First-principles data

O vacancy with added NH near the interface of amorphous Al2O3 on amorphous InGaZnO4, z = 2.4 Å into amorphous InGaZnO4, with z = 0 at interface 1 by HSE06 (remark: one site in one model) -> net spin magnetic moment in charge state +2 0.00 μB
SiO2 glass, reaction Si-O + H2O → Si-OH + H-O of one molecule with one Si-O bond, site-averaged over 3 representative bonds by r2SCAN on r2SCAN+rVV10 geometries (remark: barely checked against measurements; a learned potential made the glass; probably about 0.2 eV too low, to judge by coupled cluster on molecules) -> transition state energy E_TS (referenced to the free gas and pristine glass) 1.43 eV, E_act with respect to the molecule's most favorable state next to the bond 1.69 eV